Calculations on δ-MoN (#186) (-1.5% biaxial strain in the (0001) plane) with PBEsol yield an average DOS within approximately ±0.4 eV of the Fermi level of 0.422 states/eV per atom, an energy difference ΔE with respect to the unstrained lattice of 10.12 meV/atom and an average in-plane normal stress (+ tensile, − compressive) of -10.25 GPa.

Calculations on HfZrN2 (#156) (at 6 GPa) with PBEsol yield an average DOS within approximately ±0.4 eV of the Fermi level of 0.248 states/eV per atom.

With GFN1-xTB (tight binding), we obtain for Ti2WMoS8 (#156) (+2.4% shear strain between [1-100] and [11-20]) an average DOS within approximately ±0.4 eV of the Fermi level of 0.386 states/eV per atom, an energy difference ΔE with respect to the unstrained lattice of 1.614 meV/atom and a shearing stress of 1.254 GPa.

Calculations on ZrTiSn2S8 (#10) (+1.6% biaxial strain in the (001) plane) with PBE+D3(BJ) yield an average DOS within approximately ±0.4 eV of the Fermi level of 0.177 states/eV per atom, an energy difference ΔE with respect to the unstrained lattice of 4.448 meV/atom and an average in-plane normal stress (+ tensile, − compressive) of 2.149 GPa.

With PBEsol, we obtain for PdNi (R-3m) an average DOS within approximately ±0.4 eV of the Fermi level of 1.468 states/eV per atom, a degree of spin polarisation around EF of -60.27 % and a maximum local spin moment of 0.818 Bohr magnetons.

Calculations on Zr2Si6C5Ge3 (#156) with r²SCAN yield an average DOS within approximately ±0.4 eV of the Fermi level of 0.226 states/eV per atom.

With PBE+rVV10L, we obtain for GePtS2Se2 (#156) (+3% biaxial strain in the (0001) plane) (remark: doubtful: the average over energy may be far from the value at the Fermi level itself, and can even change the other way) an average DOS within approximately ±0.4 eV of the Fermi level of 0.212 states/eV per atom.

Calculations on Mo2Pt4NiSi5 (#6) (+2% uniaxial strain along [001]) with r2SCAN+rVV10 yield an average DOS within approximately ±0.4 eV of the Fermi level of 0.422 states/eV per atom.

With PBEsol, we obtain for NbMo2N3 (#187) (+1% biaxial strain in the (10-10) plane, other dimensions held) an average DOS within approximately ±0.4 eV of the Fermi level of 0.436 states/eV per atom, an energy difference ΔE with respect to the unstrained lattice of 5.281 meV/atom and an average in-plane normal stress (+ tensile, − compressive) of 8.619 GPa.

Calculations on TaWMo2S8 (P3m1) (on the lattice of TaWMo2Se8) with r²SCAN (remark: doubtful) yield an average DOS within approximately ±0.4 eV of the Fermi level of 0.181 states/eV per atom.

With PBEsol, we obtain for Ta3Mo3Si2C4 (#156) an average DOS within approximately ±0.4 eV of the Fermi level of 0.481 states/eV per atom.

Calculations on HfZrAs4 (#31) (+3% biaxial strain in the (100) plane, other dimensions held) with revPBE yield an average DOS within approximately ±0.4 eV of the Fermi level of 0.176 states/eV per atom, an energy difference ΔE with respect to the unstrained lattice of 26.01 meV/atom and an average in-plane normal stress (+ tensile, − compressive) of 6.508 GPa.

Calculations on SrHfAu8Sb4 (#12) with PBE yield an average DOS within approximately ±0.4 eV of the Fermi level of 0.417 states/eV per atom.

With MS2, we obtain for TaNbSeSTe2 (#156) (at 8 GPa) an average DOS within approximately ±0.4 eV of the Fermi level of 0.770 states/eV per atom.

With r²SCAN, we obtain for VNb2N3 (#12) an average DOS within approximately ±0.4 eV of the Fermi level of 0.548 states/eV per atom.

Calculations on K3Re2OBr10 (#139) (-3% uniaxial strain along [001]) with PBE (remark: doubtful: the average over energy may be far from the value at the Fermi level itself, and can even change the other way) yield an average DOS within approximately ±0.4 eV of the Fermi level of 0.330 states/eV per atom and a degree of spin polarisation around EF of -40.48 %.

With revPBE, we obtain for FeCl2 (#12) (remark: not the ground state; doubtful) an average DOS within approximately ±0.4 eV of the Fermi level of 0.811 states/eV per atom.

Calculations on VTaNbC3 (Cm) with PBE yield an average DOS within approximately ±0.4 eV of the Fermi level of 0.440 states/eV per atom.

With r2SCAN+D3(BJ), we obtain for NbMo3S7Se (#6) (+1.5% biaxial strain in the (001) plane) an average DOS within approximately ±0.4 eV of the Fermi level of 0.267 states/eV per atom, an energy difference ΔE with respect to the unstrained lattice of 6.457 meV/atom and an average in-plane normal stress (+ tensile, − compressive) of 3.863 GPa.

Calculations on Nb2WMoSe8 (Pmm2) (-1% biaxial strain in the (010) plane) with r2SCAN+D3(BJ) yield an average DOS within approximately ±0.4 eV of the Fermi level of 0.472 states/eV per atom.

With PBEsol, we obtain for Fe3GaB (#221) (no spin) (remark: doubtful) an average DOS within approximately ±0.4 eV of the Fermi level of 1.513 states/eV per atom.

Calculations on NbTi2ReS8 (#156) with LDA yield an average DOS within approximately ±0.4 eV of the Fermi level of 0.513 states/eV per atom.

With PBEsol, we obtain for a 2D form of CuO (on the lattice of SnO) an average DOS within approximately ±0.4 eV of the Fermi level of 0.441 states/eV per atom.

Calculations on Al2B4N5As (#156) with PBE+D3 yield an average DOS within approximately ±0.4 eV of the Fermi level of 0.153 states/eV per atom.

Calculations on Au4In7Sb (Amm2) (at 2 GPa) with rVV10 yield an average DOS within approximately ±0.4 eV of the Fermi level of 0.317 states/eV per atom.

With r²SCAN, we obtain for SiMo4Ge7 (Pm) (+3% biaxial strain in the (001) plane) an average DOS within approximately ±0.4 eV of the Fermi level of 0.143 states/eV per atom, an energy difference ΔE with respect to the unstrained lattice of 28.47 meV/atom and an average in-plane normal stress (+ tensile, − compressive) of 9.482 GPa.

With PBE+D3(BJ), we obtain for NbMo3S6Se2 (#156) an average DOS within approximately ±0.4 eV of the Fermi level of 0.198 states/eV per atom.

Calculations on RhCo11 (#25) with LDA yield an average DOS within approximately ±0.4 eV of the Fermi level of 1.179 states/eV per atom, a degree of spin polarisation around EF of -20.67 % and a maximum local spin moment of 1.653 Bohr magnetons.

With r²SCAN, we obtain for HfZrTi4N6 (#12) (+0.8% uniaxial strain along [001]) an average DOS within approximately ±0.4 eV of the Fermi level of 0.373 states/eV per atom, an energy difference ΔE with respect to the unstrained lattice of 0.832 meV/atom and a uniaxial stress (tension positive) of 3.249 GPa.

With PBE, we obtain for HfTi2N3 (#12) (C2/m order) an average DOS within approximately ±0.4 eV of the Fermi level of 0.418 states/eV per atom and an energy difference ΔE with respect to the Immm ordered configuration of 0.494 meV/atom.

Calculations on zeta-FeZn13 (+3% shear strain between [100] and [010]) with PW91 yield an average DOS within approximately ±0.4 eV of the Fermi level of 0.292 states/eV per atom, an energy difference ΔE with respect to the unstrained lattice of 2.937 meV/atom and a shearing stress of 2.233 GPa.

With LDA, we obtain for B2 PdMn (+3% biaxial strain in the (110) plane, other dimensions held) an average DOS within approximately ±0.4 eV of the Fermi level of 0.622 states/eV per atom, a maximum local spin moment of 3.892 Bohr magnetons, an energy difference ΔE with respect to the unstrained lattice of 25.32 meV/atom and an average in-plane normal stress (+ tensile, − compressive) of 9.344 GPa. Experiment gives unstrained PdMn (CuAuI type, P4/mmm) an ordered moment of 4.4 μB (for Mn, 298 K, neutron diffraction).